Q: What does r2SCAN+rVV10 give for Sc-substituted wurtzite GaN (8.33% cation-site substitution) ((0001) film, εxx = εyy = +2%, single SQS cell (Ga44Sc4N48), lowest unconstrained switching pathway found, 48 f.u. switched) (remark: not checked against measurements)?
A: The energy barrier for polarization reversal is 101.1 meV per formula unit.

Q: What does r²SCAN give for La-substituted wurtzite Al0.67Sc0.33N (16.7% cation-site substitution) (ε = -3% (biaxial), (0001) film, Al24Sc16La8N48 SQS supercell, collective wurtzite-to-wurtzite inversion via the layered-hexagonal geometry) (remark: not checked against measurements)?
A: The energy barrier for polarization reversal is 375.3 meV per formula unit, the reaction energy of polarization switching, E_final − E_initial, without dopant rearrangement is 0.6 meV per formula unit and the Psp (half the switching charge along c) is 112.5 μC/cm2.

Task: estimate the GGA-PBEsol result for Er-substituted wurtzite GaN (16.7% cation-site substitution) (zero stress, one Ga40Er8N48 SQS supercell, best unconstrained minimum-energy path found for switching 48 f.u.) (remark: not checked against measurements).
Answer: energy barrier for polarization reversal 89.7 meV per formula unit

Task: estimate the GGA-PBEsol result for wurtzite GaN with Zn on 4.17% of the cation sites and O on 4.17% of the anion sites (unstressed, one Ga46Zn2N46O2 SQS, uniform polarity inversion across the flat-layer hexagonal state) (remark: not checked against measurements).
Answer: energy barrier for polarization reversal 442.3 meV per formula unit and reaction energy of polarization switching, E_final − E_initial, without dopant rearrangement -0.1 meV per formula unit

Q: What does DFT-LDA give for ZrO2 in the polar orthorhombic Pca2_1 structure with Ca replacing 3.12% of the cations and O vacancies on 1.56% (compensating) and 1.56% (uncompensated) of the O sites (unstressed, a single quasi-random Zr31CaO62 supercell, uniform P reversal in which polar and spacer layers trade places) (remark: not checked against measurements)?
A: The energy barrier for polarization reversal is 34.8 meV per formula unit, the reaction energy of polarization switching, E_final − E_initial, without dopant rearrangement is 17.4 meV per formula unit and the Psp (half the switching charge along c) is 55.1 μC/cm2.

Task: estimate the HSE06 on r2SCAN+rVV10 geometries result for Ta/N co-substituted polar orthorhombic Hf0.5Zr0.5O2, Ta at 6.25% of the cation sublattice and N at 3.12% of the anion sublattice (zero stress, one Hf15Zr15Ta2O62N2 SQS supercell, best unconstrained minimum-energy path found for switching 32 f.u.) (remark: not checked against measurements).
Answer: energy barrier for polarization reversal 53.7 meV per formula unit

Q: What does r2SCAN+rVV10 give for wurtzite ZnO with Ti on 2.08% of the cation sites and compensating vacancies on 2.08% of the cation sites (stress-free, one quasi-random Zn46TiO48 cell, uniform polarization reversal through the layered hexagonal structure) (remark: not checked against measurements)?
A: The energy barrier for polarization reversal is 88.2 meV per formula unit, the reaction energy of polarization switching, E_final − E_initial, without dopant rearrangement is 0.0 meV per formula unit and the Psp (half the switching charge along c) is 84.8 μC/cm2.

Q: What does HSE06 on r2SCAN+rVV10 geometries give for polar orthorhombic Hf0.5Zr0.5O2 (space group Pca2_1) with 3.12% of the cations replaced by Gd and 3.12% by Ta (unstressed, a single quasi-random Hf15Zr15GdTaO64 supercell, uniform P reversal in which polar and spacer layers trade places) (remark: not checked against measurements; may be too low, as this method's own top may lie elsewhere; another path to the same state is lower)?
A: The energy barrier for polarization reversal is 41.7 meV per formula unit.

Task: estimate the r²SCAN result for polar o-phase HfO2 with Zr on 75% of cation sites, the dopants occupying neighbouring cation planes one after another, perpendicular to the Pca2_1 c axis (unstressed, Zr24Hf8O64 simulation cell, polarization switching of 32 f.u. along the lowest unconstrained path identified) (remark: not checked against measurements; its saddle is one of uniform reversal).
Answer: energy barrier for polarization reversal 50.1 meV per formula unit

Task: estimate the HSE06 on r2SCAN+rVV10 geometries result for Ce-substituted Pca2₁ HfO2, 6.25% of cation sites ((001) layer under equibiaxial strain of -3%, one Hf30Ce2O64 special quasi-random cell, domain-wall-free switching with interchange of spacer and polar sublayers) (remark: not checked against measurements).
Answer: energy barrier for polarization reversal 66.0 meV per formula unit

Task: estimate the r²SCAN result for In-substituted wurtzite Al0.83Sc0.17N (2.08% cation-site substitution) (unstressed, one Al39Sc8InN48 SQS, uniform polarity inversion across the flat-layer hexagonal state) (remark: not checked against measurements).
Answer: energy barrier for polarization reversal 171.8 meV per formula unit, reaction energy of polarization switching, E_final − E_initial, without dopant rearrangement 1.4 meV per formula unit and Psp (half the switching charge along c) 124.1 μC/cm2

Task: estimate the r2SCAN+rVV10 result for polar orthorhombic (Pca21) Hf0.5Zr0.5O2 ((111) film at 0% biaxial strain, one quasi-random Hf16Zr16O64 cell, uniform polarization reversal with oxygen crossing the cation planes, through Pbcm) (remark: not checked against measurements).
Answer: energy barrier for polarization reversal 151.6 meV per formula unit, Psp (half the switching charge along c) 67.3 μC/cm2 and out-of-plane spontaneous polarization 39.3 μC/cm2